crystal, symmetry, theory, result
Ti3MoN5, C2/m, r2SCAN meta-GGA, volume per atom 10 A^3/atom
FeCoAl2, P4/mmm, r2SCAN meta-GGA, maximum on-site magnetic moment 2.09 μB; saturation magnetic polarisation J_s 0.00 T; magnitude of the spin polarization at the Fermi level 0.00 %